{"compound": "Co4Ni3Pd", "space_group": "C2/m, No. 12", "method": "r2SCAN meta-GGA", "C11 [GPa]": 391, "C12 [GPa]": 126, "C13 [GPa]": 120, "C22 [GPa]": 374, "C23 [GPa]": 139, "C33 [GPa]": 364}